Simulation summary

optB88-vdW//r2SCAN+rVV10 predicts that the reaction [C4H4N]* + MoCl5 → Cl* + [C4H4N]MoCl4* at a full inhibitor layer of pyrrole (bound by pyrrole → C4H4N* + ½ H2; 4.6 per nm²) on pristine Mo(110) (simulation cell cross-section 1.54 nm²) (remark: not checked against measurements) has an energy change of reaction from isolated reactants to adsorbed products of -1.48 eV.
rev-vdW-DF2 gives the SiHN(CH3)2* → N(CH3)2* + SiH* step on the Si-terminated PtSi(011) surface, indexed with b < a < c (remark: not checked against measurements) a surface reaction energy ΔE, each adsorbate in its own cell of 0.09 eV.
rev-vdW-DF2 gives the surface reaction Al(CH3)Cl* → Al(CH3)* + Cl* on the Al-terminated γ-TiAl(110) surface (remark: this method puts whole depositions too far uphill) a surface reaction energy ΔE, each adsorbate in its own cell of 0.12 eV.
r2SCAN+rVV10//rev-vdW-DF2 gives breakdown of RuH(PF2)2(PF3) already adsorbed on ruthenium (0001) into RuH(PF2)(PF3)* and PF2* (remark: this method puts whole depositions too far uphill) a surface reaction energy ΔE, each adsorbate in its own cell of 0.19 eV.
HSE06-D3(BJ)//r2SCAN+rVV10 predicts that the reaction Ru(C6H6)(chd) → Ru(C6H6)* + chd (Ru(C6H6)(chd) = (benzene)(1,3-cyclohexadiene)ruthenium) at a full inhibitor layer of acetic acid (bound by AcOH + NH2* → C2H3O2* + NH3; 4.3 per nm²), less one molecule per cell, on amorphous Si3N4 with 4.3 NH2 and 4.3 NH per 100 Å² of surface (simulation cell cross-section 1.16 nm²) (remark: not checked against measurements; its edge-sharing tetrahedra may be unusually reactive; one patch of a glass that a learned potential made; the slab has a lower form) has an overall reaction energy, separated reactants to separated products of 1.85 eV.
r2SCAN+rVV10//rev-vdW-DF2 gives loss of a C atom from CCN* to the Ir(211) surface, leaving CN* + C* (remark: not checked against measurements) a surface reaction energy ΔE, each adsorbate in its own cell of -0.76 eV.
RPBE//rev-vdW-DF2 predicts that the decomposition of surface-bound CH2CCCHCHCH to surface-bound CH2CCCHCHC and hydrogen adatom on Rh(211) (remark: not checked against measurements) has a surface reaction energy ΔE, each adsorbate in its own cell of -0.30 eV.
RPBE//r2SCAN+rVV10 gives the reaction CH3* + H* → CH4(g) (recombinative desorption) at two top atoms that surface each other across a trough (Ge-CH3 and Ge-H) on otherwise H-terminated Si(110) (periodic surface cell, 1.25 nm²) (remark: not checked against measurements; a state with two lone dangling bonds may have a lower, spin-polarized form) an overall reaction energy, products separated of 0.75 eV, an energy of reaction to the adsorbed products (desorption not included) of 0.81 eV and a ΔE_des of the gaseous product of -0.05 eV.
rev-vdW-DF2//r2SCAN+rVV10 predicts that the reaction O-H* + GaEt3 → O-GaEt2* + C2H6 (first ligand exchange) on hydroxylated m-HfO2(-111), OH_t = 2.3 nm⁻² and OH_br = 2.3 nm⁻² (t = terminal, br = bridging) (periodic surface cell, 1.31 nm²) (remark: not checked against measurements; other bonds change too) has a reaction energy ΔE, separated reactants → separated products of -2.14 eV and a ΔE_rxn from the separated reactants to the adsorbed products, prior to desorption of -1.50 eV.
HSE06-D3(BJ)//r2SCAN+rVV10 predicts that the reaction AsH3 → AsH2* + H* (opening one of the surface's Si-Si bonds) on Si(100)-(2×1), with one Cl on each dimer atom (1.18 nm² cell) (remark: not checked against measurements) has an energy change of reaction from isolated reactants to adsorbed products of 0.15 eV.
r2SCAN+rVV10//rev-vdW-DF2 predicts that breakdown of Co(CO)3(NO) already adsorbed on cobalt (0001) into Co(CO)3* and NO* (remark: this method puts whole depositions too far uphill; a ligand is bound by another atom than usual) has a surface reaction energy ΔE, each adsorbate in its own cell of -0.31 eV.
optB88-vdW//rev-vdW-DF2 predicts that the reaction Ti(CH3)Cl3* + H* → TiCl3* + CH4* on N/Ti-terminated TiN(100) (remark: this method puts whole depositions too far uphill) has a surface reaction energy ΔE, each adsorbate in its own cell of 0.02 eV.